{"formula": "SnSSe", "case": "free-standing 2D crystal, ε_biax = -0.8% in plane", "xc": "GGA-PBEsol", "frequency of the lowest Γ-point optical mode (negative values denote imaginary frequencies) [cm⁻¹]": 135.4}
{"formula": "InLiO", "sg": "P4/mmm", "case": "at 5 GPa", "xc": "GGA-PBEsol", "frequency of the lowest Γ-point optical mode (negative values denote imaginary frequencies) [cm⁻¹]": 74.35}
{"formula": "TiZn₂SiO₆", "sg": "R3", "xc": "MACE-MPA-0 (machine-learned potential)", "frequency of the lowest Γ-point optical mode (negative values denote imaginary frequencies) [cm⁻¹]": 107.2}
{"formula": "LaPd2As2", "sg": "I4/mmm", "case": "+1% biaxial strain in the (001) plane", "xc": "PET-OMAD-S (machine-learned potential)", "frequency of the lowest Γ-point optical mode (negative values denote imaginary frequencies) [cm⁻¹]": 27.29}
{"formula": "TiBiO3", "sg": "Pm-3m", "xc": "GGA-PBEsol", "frequency of the lowest Γ-point optical mode (negative values denote imaginary frequencies) [cm⁻¹]": -82.52}
{"formula": "Zn2In2O5", "sg": "P63/mmc", "xc": "GGA-PBE", "frequency of the lowest Γ-point optical mode (negative values denote imaginary frequencies) [cm⁻¹]": 32.52}
{"formula": "2H-Si₀.₅Ge₀.₅", "xc": "PET-MAD-S 1.6 (machine-learned potential)", "frequency of the lowest Γ-point optical mode (negative values denote imaginary frequencies) [cm⁻¹]": 81.87}
{"formula": "B₄N₃P", "sg": "Imm2", "xc": "PBE+D4", "frequency of the lowest Γ-point optical mode (negative values denote imaginary frequencies) [cm⁻¹]": -199.5}
{"formula": "SnTiSSe₃", "case": "free-standing 2D crystal", "xc": "r²SCAN", "frequency of the lowest Γ-point optical mode (negative values denote imaginary frequencies) [cm⁻¹]": 55.59}
{"formula": "Cu₂NF", "sg": "P4̄m2", "xc": "GGA-PBE", "frequency of the lowest Γ-point optical mode (negative values denote imaginary frequencies) [cm⁻¹]": 43.58}
{"formula": "SnZn₂GeO₆", "sg": "R3", "xc": "MACE-MPA-0 (machine-learned potential)", "frequency of the lowest Γ-point optical mode (negative values denote imaginary frequencies) [cm⁻¹]": 108.0}
{"formula": "WVN₂", "sg": "P6₃/mmc", "xc": "PET-OMat-S (machine-learned potential)", "frequency of the lowest Γ-point optical mode (negative values denote imaginary frequencies) [cm⁻¹]": 90.60}